DFT results

Calculations on bulk SnO2 (P42/mnm) in which V substitutes for 4.17 mol% of the Sn (dopant density 1.1×10²¹ cm⁻³) (periodic arrangement of neutral dopant atoms, cell size and shape as in the undoped r2SCAN bulk) with r2SCAN meta-GGA (remark: not checked against measurements) yield a mean linear lattice strain if the cell were freed of -0.262 %, a lattice strain along c if the cell were freed of -0.235 %, a lattice strain perpendicular to c if the cell were freed of -0.275 %, a linear lattice strain per dopant density of -2.28 Å³ and a computed change in the band gap from the dopants' lattice strain alone of 0.090 eV.
With r²SCAN+rVV10, we obtain for 2H-WS2 (P63/mmc) with a substitutional Cl_S density of 3.7×10²⁰ cm⁻³ (1% of the S sublattice) (bulk layered crystal, periodic array of neutral dopants, at the undoped r2SCAN+rVV10 lattice, site symmetry m) (remark: not checked against measurements; another form is close in energy, and other methods may prefer it) a mean linear lattice strain if the cell were freed of 0.034 %, a lattice strain along c if the cell were freed of 0.073 %, a lattice strain perpendicular to c if the cell were freed of 0.014 %, a linear lattice strain per dopant density of 0.92 Å³ and a computed change in the band gap from the dopants' lattice strain alone of 0.004 eV.
Calculations on Tl-doped GaAs (F-43m, 6.9×10²⁰ cm⁻³, 3.12% of Ga sites substituted) (neutral dopants in a periodic supercell, undoped r2SCAN lattice parameters) with r2SCAN meta-GGA yield a mean linear lattice strain if the cell were freed of 0.313 % and a linear lattice strain per dopant density of 4.57 Å³.
With r²SCAN+rVV10, we obtain for 2H-WS2 (P63/mmc) with I on 1% of the S sites (3.7×10²⁰ cm⁻³) (bulk layered crystal, periodic array of neutral dopants, at the undoped r2SCAN+rVV10 lattice) (remark: not checked against measurements) a mean linear lattice strain if the cell were freed of 0.183 %, a lattice strain along c if the cell were freed of 0.440 %, a lattice strain perpendicular to c if the cell were freed of 0.055 %, a linear lattice strain per dopant density of 4.99 Å³ and a computed change in the band gap from the dopants' lattice strain alone of 0.022 eV.
With r²SCAN+rVV10, we obtain for HfS2 (P-3m1) with 2.08% of the S sites occupied by As (6.2×10²⁰ cm⁻³) (periodically doped layered bulk, dopants neutral, r2SCAN+rVV10 cell kept as before doping) (remark: not checked against measurements) a mean linear lattice strain if the cell were freed of -0.010 %, a lattice strain along c if the cell were freed of -0.385 %, a lattice strain perpendicular to c if the cell were freed of 0.177 %, a linear lattice strain per dopant density of -0.17 Å³ and a computed change in the band gap from the dopants' lattice strain alone of -0.005 eV.
With r2SCAN meta-GGA, we obtain for Si3Ge (P-4m2) with N on 2.08% of the Ge sites (2.5×10²⁰ cm⁻³) (ordered alloy, periodic array of neutral dopants, at the undoped r2SCAN lattice, site symmetry m) (remark: not checked against measurements; another form is close in energy, and other methods may prefer it) a mean linear lattice strain if the cell were freed of -0.175 %, a lattice strain along c if the cell were freed of -0.174 %, a lattice strain perpendicular to c if the cell were freed of -0.175 %, a linear lattice strain per dopant density of -6.96 Å³ and a computed change in the band gap from the dopants' lattice strain alone of -0.012 eV.
With r2SCAN meta-GGA, we obtain for Be-doped InAlP2 (P-4m2, 6.25% of In sites substituted, 6.8×10²⁰ cm⁻³) (ordered alloy, periodically repeated neutral dopants, lattice constants fixed at the undoped r2SCAN values) (remark: not checked against measurements) a mean linear lattice strain if the cell were freed of -0.490 %, a lattice strain along c if the cell were freed of -0.307 %, a lattice strain perpendicular to c if the cell were freed of -0.581 %, a linear lattice strain per dopant density of -7.20 Å³ and a computed change in the band gap from the dopants' lattice strain alone of -0.035 eV.
With r2SCAN meta-GGA, we obtain for beryllium-doped c-BN (F-43m) (Be on 1.56% of B sites, 1.3×10²¹ Be atoms per cm³) (periodic arrangement of neutral dopant atoms, cell size and shape as in the undoped r2SCAN bulk) (remark: not checked against measurements) a mean linear lattice strain if the cell were freed of 0.114 %, a linear lattice strain per dopant density of 0.85 Å³ and a computed change in the band gap from the dopants' lattice strain alone of -0.004 eV.
With r2SCAN meta-GGA, we obtain for AlP:O (F-43m, N_O = 7.6×10²⁰ cm⁻³, 3.12% of P sites) (neutral dopants in a periodic supercell, lattice constants fixed at the undoped r2SCAN values, 3m site symmetry) (remark: not checked against measurements) a mean linear lattice strain if the cell were freed of -0.411 %, a linear lattice strain per dopant density of -5.41 Å³ and a computed change in the band gap from the dopants' lattice strain alone of -0.022 eV.
With r2SCAN meta-GGA, we obtain for Mn-substituted SiGe (F-43m, Ge-site dopant fraction 6.25%, dopant concentration 1.5×10²¹ cm⁻³) (ordered alloy, periodically repeated neutral dopants, lattice constants fixed at the undoped r2SCAN values) (remark: not checked against measurements) a mean linear lattice strain if the cell were freed of 0.088 %, a linear lattice strain per dopant density of 0.60 Å³ and a computed change in the band gap from the dopants' lattice strain alone of 0.004 eV.